formula  symmetry  system  method  volume [Å³/atom]
Ba2YTaO6  Fm-3m  at 2.5 GPa  PET-MAD-S 1.6+D3(BJ) (machine-learned potential)  15
InGa2N3  Cm  -3% uniaxial strain along [010]  GFN1-xTB (tight binding)  14
Sn2GeSi  Pmm2  +1.5% biaxial strain in the (100) plane  PBEsol  28
In4BrClI2  Cm  -  LDA  31